First-principles data

CaPt2GaAl in I-4m2 | r2SCAN | hyperbolic bandwidth 0.00 eV | interband ε2 averaged over 800–2500 nm 35
VWNiIr in Pmmm | r2SCAN | K0 291 GPa
Cs3ThF7 in Cm | r2SCAN | mean Cs Bader volume 36.7 Å³ | mean Th Bader volume 18.0 Å³ | mean F Bader volume 17.7 Å³
Fe5Zn2Ga in I4/mmm | r2SCAN | absorption cross section per unit volume of a small sphere in water from 400 to 700 nm 18 μm²/μm³ | absorption cross section per unit volume of a small sphere in water from 700 to 1350 nm 4.5 μm²/μm³
La3Ag2Ga4 in C2/m | r2SCAN | average Bader charge of La 1.43 e | average Bader charge of Ag -0.86 e | average Bader charge of Ga -0.64 e
ScMnPt6 in P4/mmm | r2SCAN | Sc 3d PDOS per atom integrated over occupied states 1.9 | occupied Sc 3d band centre relative to EF -3.12 eV | Mn 3d PDOS per atom integrated over occupied states 5.5 | occupied Mn 3d band centre relative to EF -2.88 eV | Pt 5d PDOS per atom integrated over occupied states 9.0 | occupied Pt 5d band centre relative to EF -3.42 eV
LiBaErS3 in Cmcm | r²SCAN shifted to the HSE06 gap (remark: 4f levels left out) | direct absorption onset at α = 1 μm⁻¹ 3.27 eV | calculated blueshift of the absorption onset from the bandgap 0.54 eV | direct absorption onset at α = 10 μm⁻¹ 4.37 eV | direct-transition absorption coefficient α(589 nm) 0.00 per μm | ideal solar cell efficiency for a 0.5 μm thick absorber with direct absorption only 2.2 %
Sc10Sn3As3 in P-62m | r2SCAN | As 4s PDOS per atom integrated over occupied states 1.6 | occupied As 4s band centre relative to EF -11.62 eV | As 4p PDOS per atom integrated over occupied states 4.0 | occupied As 4p band centre relative to EF -3.63 eV